AlCl3 adsorbed on Mo(111) was studied in detailed balance with unit sticking on optB88-vdW//rev-vdW-DF2 (remark: the same calculation in rev-vdW-DF2 missed its lab check on binding energies), where its common logarithm of the desorption rate coefficient k$_{des}$ in s⁻¹ at 200 °C equals -23.2, its common logarithm of the desorption rate coefficient k$_{des}$ in s⁻¹ at 300 °C equals -16.2 and its common logarithm of the desorption rate coefficient k$_{des}$ in s⁻¹ at 400 °C equals -11.4.